crystal  symmetry  system  method  remark  result  measured
As2BaO8Ti  P-3  -  MACE-MPA-0+D3(BJ) (machine-learned potential)  -  Hill shear modulus 23.60 GPa; Young's modulus (Voigt–Reuss–Hill average) 59.07 GPa; C11 90.72 GPa; C12 14.94 GPa; C13 31.04 GPa; C33 40.27 GPa  -
GeOTi2  R-3m  -  PBEsol+DMFT  -  largest local d moment surviving at long times in the paramagnet 0.254 μB; maximum equal-time d-shell moment 1.610 μB; quasiparticle mass renormalisation 1.319  -
GaMgTaZn  I-4m2  -  r2SCAN  -  atomic volume 16.3 Å³ per atom  -
ordered Ga1.5Al1.5BSb4  R3m  -  r2SCAN  -  atomic volume 26.4 Å³ per atom  -
antimony monohydride  Ama2  -  LDA  -  atomic volume 18.7 Å³ per atom  -
BaCuGaSi2  I-4m2  -  PBEsol  -  ΔE_f -0.35 eV per atom  -
trigonal dititanium carbide  R-3m  -  PET-OMAD-S (machine-learned potential)  without LO-TO splitting  highest Γ-point phonon frequency 656 cm⁻¹  -
Ac2Lu2Te5S  Cm  -  HSE06  -  ΔE_f -1.80 eV per atom  -
KNS3  R3m  -  r2SCAN+SOC  doubtful: it includes the strain energy of another functional's geometry  ΔE_f -0.05 eV per atom  -
Mo2Ta  Cmmm  -  r2SCAN  -  atomic volume 16.3 Å³ per atom  -
BeHSbSr  P3m1  -  WC  -  calculated electronic band gap 1.44 eV  -
Cu2PtTi  I4/mmm  -  PET-OMAD-S (machine-learned potential)  -  atomic volume 13.3 Å³ per atom  -
MgPdScSn  F-43m  -  PBEsol  -  direction-averaged Drude plasma frequency 4.955 eV; mean ρ_0 × λ over crystal directions 14.39 10⁻¹⁶ Ω m²; Poisson's ratio (Voigt–Reuss–Hill average) 0.400  -
BeS2Zn  Pmc21  -  HSEsol  -  atomic volume 16.5 Å³ per atom  -
Cs2O5P2S  Imm2  -1% biaxial strain in the (001) plane  HSE06  -  calculated direct band gap 5.577 eV  -
Al2CoCu  Imm2  -  LDA  -  N(E) within ~0.2 eV of E_F 0.341 states/eV per atom; mean Fermi speed 4.962 10⁵ m/s  -
Sc9NiPd2  Immm  -  PET-OMat-S (machine-learned potential)  -  ΔE_f -0.37 eV per atom  -
CaO5TeZn  C2/c  -  PBEsol  -  effective mass of electrons 0.36 m_0  -
B1 tantalum carbide  -  -  AM05  without LO-TO splitting  highest Γ-point phonon frequency 569 cm⁻¹  -
AlGaNP  P3m1  +4.5% uniaxial strain along [0001], other dimensions held  HSE03  -  calculated electronic band gap 0.00 eV  -
ordered Mg0.75Cd0.25S0.25Se0.25Te0.5  Cm  at 4 GPa  PBEsol  without LO-TO splitting  highest Γ-point phonon frequency 359 cm⁻¹  -
ordered LiCdP0.5Sb0.5  R3m  -  r2SCAN  -  ΔE_f -0.49 eV per atom  -
MoNi  Pmma  -  MS1  -  N(E) within ~0.2 eV of E_F 0.836 states/eV per atom; mean Fermi speed 3.371 10⁵ m/s  -
K4InI3Br2  C2/m  +3% uniaxial strain along [010]  r2SCAN+D4  -  strain energy E_s 3.659 meV atom⁻¹; σ_uniaxial (tensile > 0) 0.895 GPa  -
Ti2S3  R-3m  -  r2SCAN+rVV10  -  theoretical density 3.591 g cm⁻³; avg. NN distance r_NN 2.426 angstrom; unit cell dimension a 3.463 angstrom; lattice constant c 25.63 angstrom; average nearest-neighbor distance at the 6-coordinate Ti site 2.443 angstrom  Ti2S3 (phase not stated): density 3.71 g/cm³
cubic cesium potassium antimonide  -  -3% biaxial strain in the (001) plane  PET-OMat-S+D3(BJ) (machine-learned potential)  -  atomic volume 38.1 Å³ per atom  -
AlGa3N3Sb  Pm  -  r2SCAN  -  average nearest-neighbor distance at the 4-coordinate N site 2.011 angstrom  -
SrAu2Al  R-3m  on the lattice of SrPt2Al  r2SCAN  doubtful  Drude plasma energy ħω_p along the c axis 2.659 eV; bulk resistivity × MFP, c direction 47.43 10⁻¹⁶ Ω m²  -
InNiPdSc  F-43m  -  MACE-MPA-0 (machine-learned potential)  -  C44 60.62 GPa; Poisson's ratio (Voigt–Reuss–Hill average) 0.348; longitudinal sound speed in the polycrystalline material 4.396 km/s; isotropic aggregate V_S 2.121 km/s; Debye temperature Θ_D from the average sound velocity 277.1 K  -
Ga2S2Se  Imm2  -  r2SCAN  -  Hill shear modulus 20.90 GPa; Young's modulus (Voigt–Reuss–Hill average) 52.67 GPa; Poisson's ratio (Voigt–Reuss–Hill average) 0.260; longitudinal sound speed in the polycrystalline material 3.963 km/s; isotropic aggregate V_S 2.258 km/s  -
ordered Zr2PSe1.5S0.5  Pm  -0.75% uniaxial strain along [100]  HSE06+D3(BJ)  -  atomic volume 20.5 Å³ per atom  -
BaPdZn3  I4mm  -  r2SCAN+SOC  -  N(E) within ~0.2 eV of E_F 0.513 states/eV per atom  -